DFT results

TlInSeCl6 (I-4) by G0W0+BSE -> binding energy of the lowest direct exciton 0.462 eV, refractive index at 589 nm with excitons 2.243
BaIn2 (Imma), +0.75% biaxial strain in the (001) plane by WC -> volume 31.8 Å³ per atom
Ta2Mo2CN3 (Pmm2) by HSE06 -> density of states within about 0.2 eV of the Fermi level 0.306 states/eV per atom
Sc2AlN3 (P-3m1), (0001) biaxial strain, ε = -1% by evGW0@PBEsol -> calculated band gap 1.58 eV
ZrTa2W (P4/mmm) by PET-OMat-S (machine-learned potential) -> energy of formation 0.04 eV per atom
Sr4HfPbO8 (P2/m), sheared by +2.25% between the [001] and [010] axes by r²SCAN -> energy relative to the unstrained cell 1.540 meV/atom, shear stress 1.438 GPa
LaAgSi (I41md), (001) biaxial strain, ε = +1.2% by HSE06 (remark: without LO-TO splitting) -> top optical phonon 290 cm⁻¹
Tl2PdCl3Br (Amm2), uniaxial [001] strain of +1.6% by MACE-MPA-0 (machine-learned potential) -> energy relative to the unstrained cell 0.332 meV/atom, uniaxial stress, positive in tension 0.203 GPa
ordered Rb0.6Li0.4I (Immm) by PBEsol -> mean electron mass 0.29 electron masses
Li2BaSe2 (P-3m1) by r²SCAN+rVV10 -> volume 25.3 Å³ per atom
ordered Sn0.625Si0.375 (Amm2) by PBEsol -> energy of formation 0.14 eV per atom
ordered Rb0.5K0.5Sr0.75Ca0.25As (Fmm2) by PBEsol -> hole mass (harmonic mean over directions) 0.823 m_e, shear modulus (Hill average) 8.41 GPa, Young's modulus (Hill average) 22.01 GPa, Poisson's ratio (Hill average) 0.309, longitudinal speed of sound in a polycrystal 3.081 km/s
Ti4Pt4In2BiSb (I-4), uniaxial [110] strain of +4.5% by r²SCAN+D3(BJ)-ATM -> calculated smallest direct gap 0.771 eV
CsMgInBr2Cl4 (C2) by PBEsol -> volume 33.2 Å³ per atom
Y2TiAlC (P4/mmm) by LDA -> bulk modulus 107 GPa
Ir4Cd4AlB (C2/m), keeping the Ir4In4AlB lattice by PET-OMAD-S (machine-learned potential) -> lowest optical phonon at the zone centre (negative if imaginary) 59.69 cm⁻¹